DFT results

trigonal Zn2CaO3 in P3m1, no. 156 / SevenNet-0 (machine-learned potential) / Hill shear modulus 18.69 GPa / Young's modulus (Voigt–Reuss–Hill average) 52.74 GPa / c11 136.8 GPa / c12 81.78 GPa / c13 76.13 GPa / c33 141.9 GPa
orthorhombic MnVZrSc in Pmmm, no. 47 / SevenNet-l3i5 (machine-learned potential) (remark: not the ground state) / Hill shear modulus 23.62 GPa / Young's modulus (Voigt–Reuss–Hill average) 66.02 GPa / Poisson's ratio (Hill) 0.398 / longitudinal wave speed cL in a polycrystal 4.919 km s⁻¹ / vt (polycrystal) 2.029 km s⁻¹ / Debye characteristic temperature from elastic data 263.2 K
trigonal HgCd5S5Se in P31m, no. 157 / Stillinger-Weber (force field) / Hill shear modulus 36.62 GPa / Young's modulus (Voigt–Reuss–Hill average) 91.42 GPa / c11 111.9 GPa / c12 37.92 GPa / c13 32.43 GPa / c33 115.4 GPa
GaAs / LAK / Hill shear modulus 47.13 GPa / Young's modulus (Voigt–Reuss–Hill average) 114.5 GPa / c11 111.2 GPa / c12 44.88 GPa / c44 59.65 GPa; vs observed: shear modulus 47 GPa (polycrystal, 298 K), Young's modulus 120.4 GPa (zincblende, isotropic polycrystal average), C11 118.77 GPa (β-ZnS type, single crystal, 298 K), C12 53.72 GPa (β-ZnS type, single crystal, 298 K), C44 60.3 GPa (zincblende)
wurtzite ZnTe / PET-OMAD-S (machine-learned potential) / Hill shear modulus 23.25 GPa / Young's modulus (Voigt–Reuss–Hill average) 60.09 GPa / c11 81.65 GPa / c12 36.81 GPa / c13 25.93 GPa / c33 93.83 GPa; vs observed: ZnTe (F-43m): shear modulus 23 GPa (polycrystal, 298 K), Young's modulus 61.3 GPa (bulk sample, nanoindentation)
triclinic Au4Co in P-1, no. 2 / EAM (force field) / Hill shear modulus 36.36 GPa / Young's modulus (Voigt–Reuss–Hill average) 102.1 GPa / highest phonon frequency at q = 0 for the cell used in the calculation 153.4 cm^-1 / Poisson's ratio (Hill) 0.405 / longitudinal wave speed cL in a polycrystal 3.567 km s⁻¹ / vt (polycrystal) 1.429 km s⁻¹
KLaTi2O6 in Fm-3m / LDA+U / Hill shear modulus 120.7 GPa / Young's modulus (Voigt–Reuss–Hill average) 303.3 GPa / c11 385.6 GPa / c12 118.7 GPa / c44 112.9 GPa
rhombohedral Hf3Si3N8 in R-3m, no. 166 / MACE-MPA-0 (machine-learned potential) / Hill shear modulus 139.3 GPa / Young's modulus (Voigt–Reuss–Hill average) 352.6 GPa / c11 435.6 GPa / c12 149.1 GPa / c13 144.8 GPa / c33 507.6 GPa
diamond-cubic Ge in Fd-3m / GFN1-xTB (tight binding) / Hill shear modulus 32.73 GPa / Young's modulus (Voigt–Reuss–Hill average) 84.84 GPa / c11 103.8 GPa / c12 52.21 GPa / c44 38.37 GPa / Poisson's ratio (Hill) 0.296; vs observed: shear modulus 56.46 GPa, Young's modulus 132 GPa, C11 128.53 GPa (single crystal, 293 K, high purity), C12 48 GPa (single crystal, 300 K), C44 66.66 GPa (single crystal, 298 K), Poisson's ratio 0.28
cubic Ca2KRbF6 in Fm-3m, no. 225 / vdW-DF2 / Hill shear modulus 27.20 GPa / Young's modulus (Voigt–Reuss–Hill average) 69.30 GPa / c11 112.5 GPa / c12 20.33 GPa / c44 18.83 GPa
BaCaF2Cl2 in P4mm / SevenNet-0 (machine-learned potential) / Hill shear modulus 15.33 GPa / Young's modulus (Voigt–Reuss–Hill average) 41.33 GPa / c11 75.27 GPa / c12 27.51 GPa / c13 35.32 GPa / c33 60.91 GPa
rhombohedral GeSi6C7 in R3m, no. 160 / PET-OMat-S (machine-learned potential) / Hill shear modulus 177.2 GPa / Young's modulus (Voigt–Reuss–Hill average) 411.6 GPa / c11 460.4 GPa / c12 96.25 GPa / c13 50.10 GPa / c33 508.6 GPa
orthorhombic SnGeSi4 in C222, no. 21 / PET-MAD-S 1.6 (machine-learned potential) / Hill shear modulus 44.01 GPa / Young's modulus (Voigt–Reuss–Hill average) 110.3 GPa / highest phonon frequency at q = 0 for the cell used in the calculation 462.2 cm^-1 / total-energy difference E − E(ordered Imm2) 0.594 meV/atom / Poisson's ratio (Hill) 0.254 / empirically predicted hardness HV 6.645 GPa
hexagonal Mg2TeSe in P-6m2, no. 187 / PET-OMat-S (machine-learned potential) / Hill shear modulus 23.38 GPa / Young's modulus (Voigt–Reuss–Hill average) 61.01 GPa / c11 88.38 GPa / c12 36.45 GPa / c13 28.18 GPa / c33 107.3 GPa
hexagonal SiSn in P6_3mc, no. 186 / DFT (PBEsol) / Hill shear modulus 38.42 GPa / Young's modulus (Voigt–Reuss–Hill average) 95.45 GPa / c11 119.2 GPa / c12 38.16 GPa / c13 26.09 GPa / c33 136.3 GPa
LiBiH6 in R-3 / DFT (PBEsol) / Hill shear modulus 12.45 GPa / Young's modulus (Voigt–Reuss–Hill average) 30.81 GPa / c11 36.00 GPa / c12 6.88 GPa / c13 14.27 GPa / c33 33.98 GPa
tetragonal W3TaSi8 in I4/mmm, no. 139 / MACE-MPA-0 (machine-learned potential) / Hill shear modulus 184.7 GPa / Young's modulus (Voigt–Reuss–Hill average) 456.5 GPa / c11 561.9 GPa / c12 113.9 GPa / c13 151.0 GPa / c33 650.2 GPa
cubic AlZr3 in Pm-3n, no. 223, constrained to the Nb3Al lattice / DFT (PBEsol) / Hill shear modulus 75.35 GPa / Young's modulus (Voigt–Reuss–Hill average) 200.6 GPa / c11 340.0 GPa / c12 127.0 GPa / c44 59.60 GPa / Poisson's ratio (Hill) 0.331; vs observed: unstrained AlZr3 (L1_2, Pm-3m): Young's modulus 135 GPa
Mg2SSe in P-4m2 / CHGNet 0.3.0 (machine-learned potential) / Hill shear modulus 6.53 GPa / Young's modulus (Voigt–Reuss–Hill average) 18.79 GPa / c11 61.55 GPa / c12 42.88 GPa / c13 49.70 GPa / c33 55.05 GPa
rhombohedral Ga6BAs3Sb4 in R3m, no. 160 / PET-OMat-S (machine-learned potential) / Hill shear modulus 33.63 GPa / Young's modulus (Voigt–Reuss–Hill average) 83.40 GPa / c11 99.94 GPa / c12 29.84 GPa / c13 26.09 GPa / c33 118.0 GPa
Si2TeO3 in C2 / MACE-MPA-0 (machine-learned potential) / Hill shear modulus 26.18 GPa / Young's modulus (Voigt–Reuss–Hill average) 62.29 GPa / Poisson's ratio (Hill) 0.190 / longitudinal wave speed cL in a polycrystal 4.503 km s⁻¹ / vt (polycrystal) 2.787 km s⁻¹ / Debye characteristic temperature from elastic data 342.7 K
trigonal AlGaPSb in P3m1, no. 156 / PET-OMat-S (machine-learned potential) / Hill shear modulus 31.42 GPa / Young's modulus (Voigt–Reuss–Hill average) 79.73 GPa / c11 98.52 GPa / c12 37.82 GPa / c13 30.84 GPa / c33 122.4 GPa
hexagonal PdNi in P-6m2, no. 187 / EAM (force field) / Hill shear modulus 45.72 GPa / Young's modulus (Voigt–Reuss–Hill average) 124.7 GPa / c11 228.4 GPa / c12 136.7 GPa / c13 98.54 GPa / c33 245.5 GPa
hexagonal Co3Ge2 in P-6m2, no. 187 / PET-OMat-S (machine-learned potential) / Hill shear modulus 58.08 GPa / Young's modulus (Voigt–Reuss–Hill average) 155.2 GPa / c11 230.5 GPa / c12 127.7 GPa / c13 103.1 GPa / c33 294.3 GPa
zinc-blende SnC / DFT (PBE) / Hill shear modulus 80.66 GPa / Young's modulus (Voigt–Reuss–Hill average) 195.2 GPa / c11 183.6 GPa / c12 76.59 GPa / c44 106.2 GPa
orthorhombic SnZr3Hf4 in Pmm2, no. 25 / MACE-MPA-0 (machine-learned potential) / Hill shear modulus 35.89 GPa / Young's modulus (Voigt–Reuss–Hill average) 96.00 GPa
Mg4ZrSiO8 in C2/m / MACE-MPA-0 (machine-learned potential) / Hill shear modulus 74.13 GPa / Young's modulus (Voigt–Reuss–Hill average) 189.6 GPa / Poisson's ratio (Hill) 0.279 / longitudinal wave speed cL in a polycrystal 8.116 km s⁻¹ / vt (polycrystal) 4.496 km s⁻¹ / Debye characteristic temperature from elastic data 667.6 K
trigonal Ga4TeSeS2 in P3m1, no. 156 / PBE+D3(BJ) / Hill shear modulus 20.25 GPa / Young's modulus (Voigt–Reuss–Hill average) 50.03 GPa / c11 92.39 GPa / c12 26.26 GPa / c13 11.10 GPa / c33 36.27 GPa
rhombohedral GaIn3H12 in R-3m, no. 166 / DFT (PBEsol) / Hill shear modulus 22.15 GPa / Young's modulus (Voigt–Reuss–Hill average) 52.36 GPa / c11 58.99 GPa / c12 12.98 GPa / c13 9.72 GPa
Ce3HfO8 in C2/m / MACE-MPA-0+D3(BJ) (machine-learned potential) / Hill shear modulus 66.44 GPa / Young's modulus (Voigt–Reuss–Hill average) 179.2 GPa / Poisson's ratio (Hill) 0.349 / longitudinal wave speed cL in a polycrystal 6.007 km s⁻¹ / vt (polycrystal) 2.895 km s⁻¹ / Debye characteristic temperature from elastic data 415.4 K
cubic MgTe in F-43m, no. 216 / MACE-MPA-0 (machine-learned potential) / Hill shear modulus 11.60 GPa / Young's modulus (Voigt–Reuss–Hill average) 31.44 GPa / c11 45.27 GPa / c12 31.48 GPa / c44 16.44 GPa / Poisson's ratio (Hill) 0.355
tetragonal AlInSb2 in P-4m2, no. 115 / DFT (PBE) / Hill shear modulus 23.71 GPa / Young's modulus (Voigt–Reuss–Hill average) 59.98 GPa / c11 78.86 GPa / c12 17.85 GPa / c13 31.46 GPa